Cd2SeS (space group P-4m2, tetragonal); WC (remark: doubtful: it includes the strain energy of another functional's geometry); energy of mixing from CdS and CdSe in the F-43m structure: 5.717 meV/atom